{"formula": "intermetallic YNiAl4", "sg": "P21/m", "case": "point defect v(Ni)^0, supercell of 24 atoms", "xc": "r2SCAN", "electronic density of states near the Fermi level (within about 0.4 eV) [states/eV per atom]": 0.317}
{"formula": "intermetallic BaTiPt", "sg": "P4/nmm", "case": "point defect Au(Pt), 1-in-8 replacement", "xc": "PBEsol", "substitution energy [eV]": 0.9}
{"formula": "SrPtWO6", "sg": "P312", "case": "neutral O vacancy, 27-atom cell, from the pure elements", "xc": "HSE06", "ΔEf [eV]": 2.1}
{"formula": "strontium iron aluminum oxide (Sr2FeAlO6)", "sg": "P4/mmm", "case": "point defect Ge(Al), 1-in-4 replacement", "xc": "HSE06", "remark": "doubtful", "electronic density of states near the Fermi level (within about 0.4 eV) [states/eV per atom]": 0.084, "degree of spin polarisation around EF [%]": -25.65, "total spin magnetic moment of the cell [μB]": 15.09}
{"formula": "chromium gallium selenide (CrGaSe3)", "sg": "P21/m", "xc": "r2SCAN", "net magnetization [μ_B/atom]": 0.6}
{"formula": "KCNSe", "sg": "Pbcm", "case": "(010) face, 6.7-Å-thick slab", "xc": "r2SCAN", "valence band maximum below the vacuum level [eV]": 6.0}
{"formula": "Al4RuFeNi2La2", "sg": "P-4m2", "xc": "SevenNet-l3i5 (machine-learned potential)", "average volume per atom [Å^3/atom]": 18}
{"formula": "Li3SbNi2O6", "sg": "C2/m", "case": "(010) face, 8.9-Å-thick slab", "xc": "HISS", "calculated energy band gap [eV]": 4.8}
{"formula": "Hg3ZnSe4", "sg": "I-42m", "case": "(100) surface, 12.0 Å film", "xc": "GAM", "electron affinity [eV]": 5.2}
{"formula": "AuAsTe", "sg": "Pca21", "case": "2D form, 1 ML", "xc": "HISS", "electron affinity [eV]": 4.0}
{"formula": "Hf2SnGeO8", "sg": "C2/m", "case": "neutral Hf vacancy, 36-atom cell, from the pure elements", "xc": "MACE-MPA-0 (machine-learned potential)", "ΔEf [eV]": 16.0}
{"formula": "francium palladium telluride (Fr2Pd3Te4)", "sg": "Fmmm", "xc": "r2SCAN", "ΔEf [eV/atom]": -0.8}